Task: estimate the r2SCAN+rVV10 result for the band of the bend of OH bonded to Si (mixed with the wag of CH2 bonded to C and N; the higher in wavenumber of 2 such; one mode per cell) at the reacting site after the step O-H* + SiMe3(NC4H8) → O-SiMe2(NC4H8)* + CH4 on (101)-oriented alpha-cristobalite SiO2 with 4.9 Q3 Si-OH surface sites per nm² (1.6 nm² surface cell) (remark: not checked against measurements; the product may have lower forms).
Answer: infrared intensity per cell for polarization perpendicular to the surface 22 km/mol

Task: estimate the DFT (PBEsol) result for the band of the bend of OH bonded to two Hf (the lower in wavenumber of 2 such; 2 modes per cell) at the reacting site after the step O-H* + MoF6 → O-MoF5* + HF on hydroxylated monoclinic HfO2(-111) with terminal and bridging OH densities of 2.3 and 2.3 nm⁻² respectively (1.3 nm² surface cell) (remark: not checked against measurements; other bonds also changed, which the equation doesn't show; the product may have lower forms; rough, from few k-points).
Answer: in-plane infrared intensity I_x + I_y per cell 400 km/mol